Simulation summary

PBEsol predicts that a FeCoB<sub>2</sub>(010) slab in Pmc2<sub>1</sub>, No. 26 (11.7 Å thick film) has a net spin moment of 0.36 μB/atom.
PBEsol predicts that the (10-10) surface of PdNi in R-3m (4.6 Å film) has a net spin moment of 0.59 μB/atom.
LDA predicts that a FeCo<sub>2</sub>Ni(110) slab in P4/mmm, No. 123 (5.2 Å thick film) has a net spin moment of 1.71 μB/atom.
LDA predicts that CrGe2Se3 in Immm has a net spin moment of 0.67 μB/atom.
LDA predicts that VCl<sub>3</sub> (vanadium trichloride) in R-3, No. 148 has a net spin moment of 0.50 μB/atom.
r2SCAN gives a TiCo(110) slab in Pm-3m, No. 221 (4.1 Å thick film) (remark: doubtful) a net spin moment of 0.03 μB/atom.
LDA gives rutile vanadium(IV) oxide in P4<sub>2</sub>/mnm, No. 136 a net spin moment of 0.32 μB/atom.
PBE gives tetragonal CeRu₂Si₂ in I4/mmm, #139 a net spin moment of 0.11 μB/atom.
PBE gives ReW<sub>3</sub>S<sub>6</sub>Se<sub>2</sub> in P3m1, No. 156 a net spin moment of 0.00 μB/atom.
AM05 gives a TiVO<sub>4</sub>(100) slab in Cmmm, No. 65 (13.0 Å thick film) a net spin moment of 0.17 μB/atom.
PBE predicts that Cu3Au-type Ni<sub>3</sub>In has a net spin moment of 0.17 μB/atom.
PBE predicts that NaMnP in P4/nmm, No. 129 has a net spin moment of 0.46 μB/atom.